Computed values

Task: estimate the r2SCAN+rVV10 result for orthorhombic Nb$_{2}$C(100) deposited on β-BaCu$_{4}$S$_{3}$(010).
Answer: shortest film–substrate distance 1.91 angstrom and interface dipole 1.29 eV

Task: estimate the r2SCAN with HSE06 band edges result for the interface between crystalline W$_{3}$Ni and a-ZrO$_{2}$, with 7 O/nm² at the interface (remark: a learned potential made the glass; doubtful).
Answer: hole injection barrier 3.489 eV

Q: What does r2SCAN with HSE06 band edges give for K on 3C-SiC(110) (remark: this method failed its lab check)?
A: The electron injection barrier is 1.03 eV and the hole injection barrier is 1.19 eV.

Q: What does r2SCAN with HSE06 band edges give for Ti$_{3}$Pt$_{5}$ on AlGaAs$_{2}$(001) (remark: this method failed its lab check)?
A: The electron injection barrier is 0.55 eV and the hole injection barrier is 1.19 eV.

Task: estimate the r2SCAN+rVV10 result for monoclinic CuAl(11$\bar{2}$) deposited on SiO$_{2}$(100) (I$\bar{4}$2d).
Answer: shortest film–substrate distance 1.73 angstrom

Q: What does r2SCAN+rVV10 give for tetragonal RuIn$_{3}$(100) deposited on orthorhombic K$_{2}$PtS$_{2}$(001)?
A: The work of separation W$_{sep}$ is 0.64 J/m², the shortest film–substrate distance is 2.74 angstrom and the interface dipole is 3.23 eV.

Task: estimate the HSE06+SOC result for the Hg$_{x}$Zn$_{1-x}$Se (x = 0.3125)/InP interface (substrate: InP(110)) (remark: this method failed a lab check: barrier for electrons).
Answer: conduction band discontinuity ΔE$_{c}$ (positive if higher in InP) 0.326 eV

Task: estimate the r2SCAN+rVV10 result for hexagonal Nb$_{4}$AlC$_{3}$(0001) deposited on trigonal Ti$_{2}$O(0001).
Answer: work of separation W$_{sep}$ 4.57 J/m², shortest film–substrate distance 2.70 angstrom and work function of Nb$_{4}$AlC$_{3}$ minus that of Ti$_{2}$O -0.09 eV

Task: estimate the r2SCAN+rVV10 with HSE06 band edges result for P-3m1 HfSe2(0001) on P63mc CdS(11-20).
Answer: valence band discontinuity ΔE$_{v}$ (positive if higher in HfSe$_{2}$) 0.55 eV and conduction band discontinuity ΔE$_{c}$ (positive if higher in HfSe$_{2}$) -0.64 eV

Q: What does r2SCAN+rVV10 give for ferroelectric orthorhombic ZrO$_{2}$(100) deposited on orthorhombic SrCO$_{3}$(101)?
A: The work of separation W$_{sep}$ is 1.11 J/m², the shortest film–substrate distance is 2.29 angstrom and the interface dipole is 2.15 eV.

Q: What does r2SCAN+rVV10 with HSE06 band edges give for Fm-3m Ar(111) on P-3m1 SrMg2Sb2(0001)?
A: The valence band discontinuity ΔE$_{v}$ (positive if higher in Ar) is -7.16 eV and the conduction band discontinuity ΔE$_{c}$ (positive if higher in Ar) is 1.95 eV.

Q: What does r2SCAN+rVV10 with HSE06 band edges give for tetragonal ZrO$_{2}$(001) on a cubic PbTe(100) substrate?
A: The valence band discontinuity ΔE$_{v}$ (positive if higher in ZrO$_{2}$) is -3.80 eV.

Q: What does r2SCAN+rVV10 give for P63/mmc MoSe2(0001) on R-3m CuGaO2(11-20)?
A: The work of separation W$_{sep}$ is 0.49 J/m², the shortest film–substrate distance is 2.84 angstrom and the interface dipole is -0.12 eV.

Task: estimate the r2SCAN with hybrid band edges result for the a-Be$_{2}$Ga$_{2}$O$_{5}$–4H-SiC interface (remark: a learned potential made the glass).
Answer: valence band discontinuity ΔE$_{v}$ (positive if higher in 4H-SiC) 2.873 eV

Task: estimate the r2SCAN+rVV10 result for R-3c LaAlO3(10-14), distorted by relaxation, on Fm-3m NiSi2(110) (remark: this method missed its lab check).
Answer: high-frequency relative permittivity ε$_{∞}$ of the film normal to the interface 4.44

Task: estimate the r2SCAN meta-GGA result for Ni substituting for Ti at the TiC(111)/4H-SiC(0001) interface (sheet concentration of 3.05×10¹⁴ atoms/cm²) (remark: a lone dopant may differ; an idealized interface; this method failed its lab check on Si and Ge).
Answer: energy difference ΔE for Ti-site substitution in the first TiC atomic layer, measured from the main interface site 0.00 eV and energy for Ti-site substitution in the TiC interior with respect to the main interfacial site 2.11 eV

Task: estimate the r2SCAN+rVV10 with HSE06 band edges result for cubic InAs(110) on a tetragonal AgGaSe$_{2}$(101) substrate.
Answer: valence band discontinuity ΔE$_{v}$ (positive if higher in InAs) 0.48 eV and conduction band discontinuity ΔE$_{c}$ (positive if higher in InAs) -0.62 eV

Q: What does r2SCAN+rVV10 give for rhombohedral Th$_{3}$N$_{4}$(0001) deposited on tetragonal TeO$_{2}$(110)?
A: The work of separation W$_{sep}$ is 1.31 J/m², the shortest film–substrate distance is 1.95 angstrom and the interface dipole is 0.15 eV.

Q: What does r2SCAN+rVV10 with HSE06 band edges give for wurtz-stannite Cu$_{2}$MgSiS$_{4}$(110) on a β-KBiS$_{2}$(10$\bar{1}$1) substrate?
A: The valence band discontinuity ΔE$_{v}$ (positive if higher in Cu$_{2}$MgSiS$_{4}$) is -0.38 eV.

Task: estimate the a dielectric-dependent hybrid+SOC result for the KTa$_{x}$Sb$_{1-x}$O$_{3}$ (x = 0.5)/La$_{0.5}$Y$_{0.5}$Al$_{0.25}$In$_{0.75}$O$_{3}$ interface (substrate: KTa$_{0.5}$Sb$_{0.5}$O$_{3}$(001)) (remark: this method failed a lab check: barrier for electrons).
Answer: conduction band discontinuity ΔE$_{c}$ (positive if higher in La$_{0.5}$Y$_{0.5}$Al$_{0.25}$In$_{0.75}$O$_{3}$) 0.652 eV

Task: estimate the r2SCAN meta-GGA result for ZrNi$_{3}$ on BAs(001).
Answer: γ$_{int}$ 0.86 J/m²

Task: estimate the r2SCAN+rVV10 result for tetragonal Co$_{2}$B(110) deposited on orthorhombic CaAg(010).
Answer: work of separation W$_{sep}$ 2.46 J/m², shortest film–substrate distance 2.70 angstrom and work function of Co$_{2}$B minus that of CaAg 2.36 eV

Task: estimate the r2SCAN+rVV10 with HSE06 band edges result for WC-type ZrTe(10$\bar{1}$1)/rocksaline MgMoN$_{2}$(0001) (remark: this method failed a lab check: a barrier's change between two metals on one substrate).
Answer: electron injection barrier 1.47 eV and hole injection barrier -0.19 eV

Q: What does r2SCAN meta-GGA give for Ti$_{2}$AlC on GaN(10$\bar{1}$0)?
A: The γ$_{int}$ is -0.15 J/m².